Formula & Case & Theory & Remark & Result \\
\hline
Si(100)-(2×1):H,OH (one of each per dimer, OH at the same end of every dimer in a row) & band of the Si-O stretch of OH bonded to Si (4 modes per cell), cell area 1.2 nm² & PBEsol & not checked against measurements; rough, from few k-points & infrared intensity (per cell, summed over both in-plane directions) 310 km/mol \\
hydroxylated α-Al2O3(0001), with 15.3 bridging OH per nm² & band of the Mo-O stretch of O bonded to Al and Mo (mixed with the bend of OH bonded to Mo; one mode per cell) at the reacting site after the step O-MoF5* + H2O → O-MoF4(OH)* + HF (earlier: MoF6 binds at O-H and loses F as HF), 1.4 nm² cell & r2SCAN+rVV10 & not checked against measurements; the product may have lower forms & infrared intensity (per cell, field normal to the surface) 150 km/mol \\
2×1-reconstructed (100) face of germanium with one hydrogen atom chemisorbed on every dimer atom & band of the Mo-Cl stretch of Cl bonded to Mo (mixed with the skeletal bend at Mo bonded to Cl, Ge and two O; one mode per cell) at the reacting site after the step Ge-H* + MoO2Cl2 → Ge-MoO2Cl* + HCl, cell area 1.3 nm² & r2SCAN+rVV10 & not checked against measurements; this method's intensities are noisy on Si and Ge, and weak ones by twofold or more; the product may have lower forms & infrared intensity (per cell, field normal to the surface) 7.0 km/mol \\
low-cristobalite SiO$_2$(101) (single-silanol coverage: 4.9 nm⁻²) & band of the bend of OH bonded to Hf (mixed with the torsion of OH bonded to Si; Hf-O stretch of OH bonded to Hf; one mode per cell) at the reacting site after the step Hf-O-H* + ZrCl4 → Hf-O-ZrCl3* + HCl (earlier: HfCl4 binds at O-H and loses Cl as HCl, then H2O replaces the grafted group's Cl with OH, releasing HCl (three times)), cell area 1.6 nm² & r2SCAN+rVV10 & not checked against measurements; the product may have lower forms & infrared intensity (per cell, field normal to the surface) 9.1 km/mol \\
bare (0001) facet of β-phase Si$_3$N$_4$ & band of the twist of CH2 bonded to C and N (mixed with the wag of CH2 bonded to C and N; the higher in wavenumber of 2 such; 3 modes per cell) at the reacting site after the step Hf(NEtMe)4 → Hf(NEtMe)3* + NEtMe*, cell area 1.5 nm² & rev-vdW-DF2 & not checked against measurements; the product may have lower forms & infrared intensity (per cell, field normal to the surface) 0.9 km/mol \\
clean Cu(111) & band of the bend of CH bonded to two C (mixed with the bend of CH bonded to two C and Cu; the 7th highest in wavenumber of 8 such; one mode per cell) at the reacting site after the step aniline → NHPh* + H* (aniline dissociates at a bond to H), cell area 0.9 nm² & r2SCAN+rVV10 & not checked against measurements; the product may have lower forms & infrared intensity (per cell, field normal to the surface) 0.5 km/mol \\
bare AlN(10-10) & band of the Al-O stretch of O bonded to Al and Mo (mixed with the Mo-O stretch of O bonded to Al and Mo; motion of the slab's own bonds; one mode per cell) at the reacting site after the step MoO2Cl2 → MoO2Cl* + Cl*, 0.9 nm² cell & rev-vdW-DF2 & not checked against measurements; the product may have lower forms & infrared intensity (per cell, field normal to the surface) 12 km/mol \\
hydroxylated bixbyite In2O3(111), with 3.4 bridging OH per nm² & band of the skeletal bend at Si bonded to three C and O (mixed with the skeletal bend at In bonded to six O; antisymmetric In-O stretch of O bonded to two In and Si; the higher in wavenumber of 2 such; one mode per cell) at the reacting site after the step O-H* + SiMe3(NMe2) → O-SiMe3* + HNMe2, 1.8 nm² cell & r2SCAN+rVV10 & not checked against measurements; noisy force constants; the product may have lower forms; less sure, as it couples to atoms that were held & infrared intensity (per cell, field normal to the surface) 0.7 km/mol \\
clean Ru(0001) & band of the N-N stretch of NH2 bonded to N and Ru (mixed with the skeletal bend at Ru bonded to N and 9 Ru; one mode per cell) at the reacting site after the step N2H4 → NHNH2* + H* (N2H4 dissociates at a bond to H), cell area 1.0 nm² & PBEsol & not checked against measurements; the product may have lower forms & infrared intensity (per cell, field normal to the surface) 6.7 km/mol \\
bare ($\bar{1}$11) surface of monoclinic HfO$_2$ & band of the antisymmetric C-H stretch of CH3 bonded to Si (6 modes per cell) at the reacting site after the step SiMe3(NMe2) → SiMe3* + NMe2*, cell area 1.3 nm² & PBEsol & not checked against measurements; the product may have lower forms; rough, from few k-points & infrared intensity (per cell, summed over both in-plane directions) 41 km/mol \\
clean Si0.75Ge0.25(001)-2×1 & band of the Si-H stretch of SiH bonded to Ge and two Si (one mode per cell) at the reacting site after the step Si2H6(g) → Si2H5* + H* (at the two atoms of one dimer (bare Si and bare Si)), cell area 2.4 nm² & PBEsol & not checked against measurements; the product may have lower forms & infrared intensity (per cell, field normal to the surface) 8.4 km/mol \\